Calculated properties

| crystal | symmetry | system | theory | result |
|---|---|---|---|---|
| monoclinic Ge6SSe5 | P2/m | - | SevenNet-l3i5 (machine-learned potential) | formation energy per atom -0.20 eV per atom |
| monoclinic Zr3GeO8 | Cm | - | PBEsol | ρ 4.923 g/cm3; mean NN distance 1.979 Å; unit-cell edge length a 11.18 Å; b 3.934 Å; c 7.795 Å; lattice parameter β (conventional cell) 111.0 degrees |
| tetragonal ordered AlP0.6As0.4 | I-4m2 | - | revPBE | calculated min. direct gap 1.661 eV |
| monoclinic ordered In0.5GaAl0.5O3 | Cm | - | mBJ | average electron effective mass 0.36 m0 |
| monoclinic Sr3CoIrO6 | C2/c | - | PBE+U | unit-cell edge length a 9.390 Å; b 9.654 Å; c 6.775 Å; lattice parameter β (conventional cell) 92.20 degrees |
| monoclinic Ge11C | Cm | - | PBEsol | calculated energy gap 0.00 eV |
| trigonal ordered Na0.5Li0.5Ti2O3 | P-3m1 | - | r2SCAN | electronic density of states near the Fermi level (within about 0.4 eV) 0.334 states/eV per atom |
| orthorhombic TiW | Cmmm | +1% biaxial strain in the (001) plane | PBEsol | volume 15.8 Å3/atom |